CuGaBrCl3 [P1]
functional: r²SCAN+rVV10
occupation n_3d per Cu atom: 9.8
normalized first moment of the occupied Cu 3d projected density of states about the VBM: -0.42 eV
occupation n_4s per Ga atom: 0.9
normalized first moment of the occupied Ga 4s projected density of states about the VBM: -9.41 eV
occupation n_4p per Ga atom: 1.5
occupation n_4p per Br atom: 5.3

orthorhombic LaMgGa$_{3}$ [Cmcm, no. 63]
functional: DFT-r2SCAN
occupation n_4p per Ga atom: 2.4
occupied Ga 4p band centre relative to E$_{F}$: -2.39 eV

tetragonal SmAsSe [P4/nmm, no. 129]
functional: DFT-r2SCAN
occupation n_5d per Sm atom: 2.0
occupation n_4s per As atom: 1.7
occupied As 4s band centre relative to E$_{F}$: -10.35 eV
occupation n_4p per As atom: 3.4
occupied As 4p band centre relative to E$_{F}$: -2.58 eV
occupation n_4p per Se atom: 4.6

orthorhombic Fe$_{4}$Rh$_{3}$Ir [Pmmm, no. 47]
functional: DFT-r2SCAN
occupation n_3d per Fe atom: 6.4
occupied Fe 3d band centre relative to E$_{F}$: -4.04 eV
occupation n_4d per Rh atom: 8.4
occupied Rh 4d band centre relative to E$_{F}$: -3.34 eV
occupation n_5d per Ir atom: 8.1
occupied Ir 5d band centre relative to E$_{F}$: -3.52 eV

orthorhombic NaPr$_{4}$N$_{2}$I$_{7}$ [Pna2$_{1}$, no. 33]
functional: r²SCAN+rVV10
occupation n_5d per Pr atom: 1.8
normalized first moment of the occupied Pr 5d projected density of states about the VBM: -2.28 eV
occupation n_2p per N atom: 4.0
normalized first moment of the occupied N 2p projected density of states about the VBM: -1.23 eV
occupation n_5p per I atom: 5.4
normalized first moment of the occupied I 5p projected density of states about the VBM: -1.74 eV

triclinic Au$_{8}$InSb$_{4}$ [P$\bar{1}$, no. 2]
functional: DFT-r2SCAN
occupation n_5d per Au atom: 9.7
occupied Au 5d band centre relative to E$_{F}$: -4.53 eV
occupation n_5s per In atom: 1.5
occupied In 5s band centre relative to E$_{F}$: -5.24 eV
occupation n_5p per In atom: 2.0
occupied In 5p band centre relative to E$_{F}$: -3.96 eV

tetragonal K$_{2}$Li$_{2}$SeS [P4mm, no. 99]
functional: DFT-r2SCAN
occupation n_3p per K atom: 6.0
normalized first moment of the occupied K 3p projected density of states about the VBM: -13.40 eV
occupation n_4p per Se atom: 5.4
normalized first moment of the occupied Se 4p projected density of states about the VBM: -0.93 eV
occupation n_3p per S atom: 5.4
normalized first moment of the occupied S 3p projected density of states about the VBM: -1.06 eV

(C6H10O4N2)Cl2 [P-1]
functional: r²SCAN+rVV10
occupation n_2p per C atom: 2.3
normalized first moment of the occupied C 2p projected density of states about the VBM: -6.04 eV
occupation n_1s per H atom: 0.4
normalized first moment of the occupied H 1s projected density of states about the VBM: -8.62 eV
occupation n_2p per O atom: 4.5
normalized first moment of the occupied O 2p projected density of states about the VBM: -5.54 eV

monoclinic Ac$_{2}$FeRhO$_{6}$ [P2$_{1}$/c, no. 14]
functional: r²SCAN+U
occupation n_5f per Ac atom: 0.4
normalized first moment of the occupied Ac 5f projected density of states about the VBM: -3.53 eV
occupation n_2p per O atom: 4.8
normalized first moment of the occupied O 2p projected density of states about the VBM: -3.51 eV

monoclinic La$_{8}$CoPdPt$_{2}$ [P2/m, no. 10]
functional: DFT-r2SCAN
occupation n_4d per Pd atom: 9.2
occupied Pd 4d band centre relative to E$_{F}$: -3.72 eV
occupation n_5d per Pt atom: 8.8
occupied Pt 5d band centre relative to E$_{F}$: -3.98 eV

Ge5Te4Se [C2/m]
functional: r²SCAN+rVV10
occupation n_4s per Ge atom: 1.9
normalized first moment of the occupied Ge 4s projected density of states about the VBM: -7.75 eV
occupation n_4p per Ge atom: 2.1
occupation n_5s per Te atom: 1.8
normalized first moment of the occupied Te 5s projected density of states about the VBM: -11.74 eV
occupation n_5p per Te atom: 4.1

tetragonal Ba$_{2}$Cu$_{3}$InGe$_{4}$ [P$\bar{4}$m2, no. 115]
functional: DFT-r2SCAN
occupation n_5p per In atom: 2.2
occupied In 5p band centre relative to E$_{F}$: -4.10 eV
occupation n_4s per Ge atom: 1.6
occupied Ge 4s band centre relative to E$_{F}$: -8.17 eV
occupation n_4p per Ge atom: 3.3
occupied Ge 4p band centre relative to E$_{F}$: -2.53 eV

tetragonal ThAu$_{2}$Si$_{2}$ [I4/mmm, no. 139]
functional: DFT-r2SCAN
occupation n_3p per Si atom: 3.0
occupied Si 3p band centre relative to E$_{F}$: -4.44 eV

tetragonal La$_{5}$Ru$_{2}$Ir [I4/mcm, no. 140]
functional: DFT-r2SCAN
occupation n_5d per La atom: 2.2
occupied La 5d band centre relative to E$_{F}$: -1.98 eV
occupation n_4f per La atom: 0.2
occupied La 4f band centre relative to E$_{F}$: -1.55 eV
occupation n_4d per Ru atom: 7.4
occupied Ru 4d band centre relative to E$_{F}$: -1.89 eV

tetragonal Ti$_{8}$NiPd$_{3}$ [P4/mmm, no. 123]
functional: DFT-r2SCAN
occupation n_3d per Ti atom: 2.9
occupied Ti 3d band centre relative to E$_{F}$: -1.54 eV
occupation n_3d per Ni atom: 8.8
occupied Ni 3d band centre relative to E$_{F}$: -2.46 eV
occupation n_4d per Pd atom: 9.2
occupied Pd 4d band centre relative to E$_{F}$: -4.09 eV

trigonal KEr(SeO$_{4}$)$_{2}$ [P$\bar{3}$, no. 147]
functional: DFT-r2SCAN
occupation n_3p per K atom: 6.0
normalized first moment of the occupied K 3p projected density of states about the VBM: -10.72 eV
occupation n_5d per Er atom: 1.2
normalized first moment of the occupied Er 5d projected density of states about the VBM: -3.26 eV
occupation n_4p per Se atom: 1.4
normalized first moment of the occupied Se 4p projected density of states about the VBM: -5.15 eV

rhombohedral NiPdO$_{3}$ [R$\bar{3}$, no. 148]
functional: r²SCAN+U
occupation n_3d per Ni atom: 8.2
normalized first moment of the occupied Ni 3d projected density of states about the VBM: -2.77 eV
occupation n_4d per Pd atom: 7.9
normalized first moment of the occupied Pd 4d projected density of states about the VBM: -3.66 eV
occupation n_2p per O atom: 4.9
normalized first moment of the occupied O 2p projected density of states about the VBM: -3.39 eV

rhombohedral YbYAl$_{6}$(BO$_{3}$)$_{8}$ [R32, no. 155]
functional: DFT-r2SCAN
occupation n_3p per Al atom: 0.7
normalized first moment of the occupied Al 3p projected density of states about the VBM: -4.48 eV
occupation n_2p per B atom: 1.0
normalized first moment of the occupied B 2p projected density of states about the VBM: -4.74 eV
occupation n_2p per O atom: 5.0
normalized first moment of the occupied O 2p projected density of states about the VBM: -2.98 eV

tetragonal ScZr$_{2}$Ga [P4/mmm, no. 123]
functional: DFT-r2SCAN
occupation n_4p per Ga atom: 2.6
occupied Ga 4p band centre relative to E$_{F}$: -2.25 eV

monoclinic Y$_{4}$Se$_{3}$S$_{2}$ [C2/m, no. 12]
functional: r²SCAN+rVV10
occupation n_4d per Y atom: 2.0
occupation n_4p per Se atom: 4.6
occupied Se 4p band centre relative to E$_{F}$: -4.79 eV
occupation n_3p per S atom: 4.7
occupied S 3p band centre relative to E$_{F}$: -4.36 eV

TaFeNiRh [Pmmm]
functional: DFT-r2SCAN
occupation n_4d per Rh atom: 8.3
occupied Rh 4d band centre relative to E$_{F}$: -3.58 eV

monoclinic Ba$_{2}$CaPuO$_{6}$ [C2/m, no. 12]
functional: r²SCAN+U
occupation n_2p per O atom: 4.9
normalized first moment of the occupied O 2p projected density of states about the VBM: -2.46 eV

orthorhombic Tb$_{2}$Pt$_{7}$In$_{16}$ [Cmmm, no. 65]
functional: DFT-r2SCAN
occupation n_5p per In atom: 2.0
occupied In 5p band centre relative to E$_{F}$: -3.51 eV

rhombohedral Rb$_{2}$K$_{2}$ZnSb$_{2}$ [R$\bar{3}$m, no. 166]
functional: r²SCAN+rVV10
occupation n_4p per Rb atom: 6.0
normalized first moment of the occupied Rb 4p projected density of states about the VBM: -11.90 eV
occupation n_3p per K atom: 6.0
normalized first moment of the occupied K 3p projected density of states about the VBM: -14.50 eV
occupation n_3d per Zn atom: 10
normalized first moment of the occupied Zn 3d projected density of states about the VBM: -6.82 eV